First-principles data

Compound, Symmetry, Case, Functional, Remark, Result
freestanding 1T-HfS₂ monolayer with one S adatom, -, -, r2SCAN+rVV10 + SOC, such values missed their lab check, E(2+/0) - E_VBM -0.22 eV; E_CBM - E(2+/0) 1.78 eV; vacuum-referenced (+2/0) charge transition level -6.86 eV; E(0/2-) - E_VBM 1.70 eV; E_CBM - E(0/2-) -0.14 eV; vacuum-referenced (0/-2) charge transition level -4.94 eV
zircon-type HfSiO₄, -, "complex of a Hf vacancy and interstitial H, in its lowest form at each charge", HSE, not checked against measurements, "E(1-/3-) - E_VBM 1.91 eV; pressure dependence of the (-1/-3) level above EV, d(ET − EV)/dP 14 meV/GPa; pressure dependence of the (-1/-3) level depth below EC, d(EC − ET)/dP 10 meV/GPa"
rutile SnO₂, -, interstitial H, HSE06 + a hydrogenic model with r2SCAN's band mass, the host's gap may be too narrow, E(1+/0) - E_VBM 2.84 eV; E_CBM - E(1+/0) 0.03 eV
α-GeTe, R3m, Au on Ge's site, DD-RSH-CAM + a hydrogenic model with r2SCAN's band mass, "spin-orbit coupling matters here, and is left out; less sure for a partly filled d or f shell; this method missed its lab check", E(0/1-) - E_VBM 0.00 eV; E_CBM - E(0/1-) 0.55 eV
AlN (aluminum nitride), -, substitutional Si impurity at the Al site, DD-RSH-CAM, this method missed its lab check, E(1+/1-) - E_VBM 6.22 eV; E_CBM - E(1+/1-) 0.17 eV
Ga-for-Ge substitution in suspended single-layer GeS with puckered (phosphorene-like) structure, -, -, dielectric-dependent range-separated hybrid r2SCAN, such values missed their lab check, E(1+/0) - E_VBM 1.17 eV; E_CBM - E(1+/0) 2.29 eV; vacuum-referenced (+1/0) charge transition level -4.98 eV; E(0/1-) - E_VBM 1.98 eV; E_CBM - E(0/1-) 1.48 eV; vacuum-referenced (0/-1) charge transition level -4.16 eV
cubic Dy₂O₃, -, substitutional S impurity at the O site, HSE, an unsure finite-size correction; the host's gap may be too narrow; 4f levels left out, E(6+/4+) - E_VBM 0.94 eV; E_CBM - E(6+/4+) 4.54 eV
ordered Hf₀.₅Zr₀.₅O₂, P2₁, "interstitial Si, an ordered alloy", r2SCAN with HSE06 band edges, a lower state may be missing; the host's gap may be too narrow; the guest may have taken a host atom's site, E(2-/4-) - E_VBM 4.92 eV; E_CBM - E(2-/4-) 0.78 eV
InGaZnO₄ (indium gallium zinc oxide), P2/m, "substitutional W impurity at the Ga site, with its cations ordered, in its lowest form at each charge", DD-r2SCAN, not checked against measurements, "E(2+/1+) - E_VBM 3.37 eV; pressure dependence of the (+2/+1) level above EV, d(ET − EV)/dP -15 meV/GPa; pressure dependence of the (+2/+1) level depth below EC, d(EC − ET)/dP 38 meV/GPa"
Cu on Ga's site in free-standing monolayer GaS, -, -, r2SCAN+rVV10, such values missed their lab check, E(0/1-) - E_VBM 1.44 eV; E_CBM - E(0/1-) 1.36 eV; vacuum-referenced (0/-1) charge transition level -5.05 eV; E(1-/2-) - E_VBM 2.64 eV; E_CBM - E(1-/2-) 0.17 eV; vacuum-referenced (-1/-2) charge transition level -3.85 eV
isolated C adatom on an unsupported InSe monolayer, -, -, r2SCAN+rVV10, the same atoms are lower as another defect; such values missed their lab check, E(2+/1+) - E_VBM -0.86 eV; E_CBM - E(2+/1+) 2.93 eV; vacuum-referenced (+2/+1) charge transition level -7.13 eV; E(1+/0) - E_VBM 0.48 eV; E_CBM - E(1+/0) 1.59 eV; vacuum-referenced (+1/0) charge transition level -5.79 eV
oxygen atom replacing bismuth in a free-standing BiOCl monolayer, -, -, r2SCAN+rVV10 + SOC, one charge is never the lowest in HSE06 (negative U); such values missed their lab check, E(1+/0) - E_VBM -0.28 eV; E_CBM - E(1+/0) 3.13 eV; vacuum-referenced (+1/0) charge transition level -8.02 eV
interstitially incorporated Zn in amorphous AlN, -, mean over cells' lowest sites, r²SCAN, not checked against measurements; a learned potential made the glass, E(2+/0) - E_VBM 1.30 eV
beta-Si3N4, P63/m, "Mg on Si's site, net spin 1 μB at charge -1 and 0 μB at charge -2", r²SCAN, this method missed its lab check, E(1-/2-) - E_VBM 0.90 eV; E_CBM - E(1-/2-) 4.09 eV
MgO (magnesium oxide), -, "substitutional Ti impurity at the Mg site, in its lowest form at each charge", HSE, not checked against measurements, "E(2+/1+) - E_VBM 3.07 eV; pressure dependence of the (+2/+1) level above EV, d(ET − EV)/dP -5 meV/GPa; pressure dependence of the (+2/+1) level depth below EC, d(EC − ET)/dP 70 meV/GPa"
polar orthorhombic ZrO₂, -, interstitial Li, HSE, the carriers may be the host's own; a lower state may be missing; the host's gap may be too narrow; this method missed its lab check, E(1+/0) - E_VBM 4.98 eV; E_CBM - E(1+/0) 0.54 eV
Ge, -, Ru substitutional, G0W0@r2SCAN + r2SCAN relaxation energies, "an unsure finite-size correction; spin-orbit coupling matters here, and is left out; less sure for a partly filled d or f shell; not converged with the cell's size; not checked against measurements", E(0/1-) - E_VBM 0.66 eV
B-Ta₂O₅, -, substitutional vanadium impurity at the Ta site, DD-RSH-CAM, less sure for a partly filled d or f shell; this method missed its lab check, E(0/1-) - E_VBM 2.28 eV; E_CBM - E(0/1-) 3.37 eV; E(1-/2-) - E_VBM 3.34 eV; E_CBM - E(1-/2-) 2.31 eV; E(2-/3-) - E_VBM 5.12 eV; E_CBM - E(2-/3-) 0.53 eV
Al₇BN₈, Cm, "substitutional Hf impurity at the Al site, an ordered alloy, on the 4b site with 4 N neighbours at a mean 1.90 Å", r2SCAN with HSE06 band edges, "a lower state may be missing; spin-orbit coupling matters here, and is left out; less sure for a partly filled d or f shell; the host's gap may be too narrow; this method missed its lab check", E(1+/0) - E_VBM 3.84 eV; E_CBM - E(1+/0) 1.24 eV; E(0/1-) - E_VBM 4.26 eV; E_CBM - E(0/1-) 0.83 eV
Sn-for-Se substitution in suspended single-layer SnSe with puckered (phosphorene-like) structure, -, -, HSE, one charge is never the lowest in HSE06 (negative U); such values missed their lab check, E(1+/0) - E_VBM 0.34 eV; E_CBM - E(1+/0) 1.26 eV; vacuum-referenced (+1/0) charge transition level -4.44 eV
α-AlF₃, -, substitutional Cr impurity at the Al site, DD-RSH-CAM, less sure for a partly filled d or f shell; the host's gap may be too wide; this method missed its lab check, E(1+/0) - E_VBM 3.94 eV; E_CBM - E(1+/0) 11.58 eV; E(0/1-) - E_VBM 11.09 eV; E_CBM - E(0/1-) 4.43 eV
Ge-for-W substitution in a freestanding 2H-phase WS₂ monolayer, -, -, dielectric-dependent range-separated hybrid r2SCAN, such values missed their lab check, E(1+/0) - E_VBM 0.55 eV; E_CBM - E(1+/0) 2.38 eV; vacuum-referenced (+1/0) charge transition level -5.88 eV; E(0/1-) - E_VBM 1.46 eV; E_CBM - E(0/1-) 1.46 eV; vacuum-referenced (0/-1) charge transition level -4.97 eV
interstitial Sb solute atom in hydrogenated amorphous silicon carbonitride SiCN:H (39% H), -, mean over cells' lowest sites, DD-PBE0 on r2SCAN geometries, not checked against measurements; the glass is a bond-switching model, E(3+/2+) - E_VBM 0.36 eV; E(2+/1+) - E_VBM 0.95 eV; E(1+/0) - E_VBM 2.18 eV; E(0/1-) - E_VBM 3.35 eV
ordered Ga₀.₁₂₅Al₀.₈₇₅N, Cm, "interstitial B, an ordered alloy", DD-RSH-CAM, a lower state may be missing; a charge may not be stable; this method missed its lab check, E(1-/2-) - E_VBM 5.89 eV; E_CBM - E(1-/2-) 0.09 eV